[PBEsol] SnAgBaNaTe2S2 [C2, no. 5] (remark: doubtful: the cell and its end members may not have kept one structure): ΔH_mix relative to NaBaAgSnS4 (I-4) and NaBaAgSnTe4 (I-4) = 18.56 meV per atom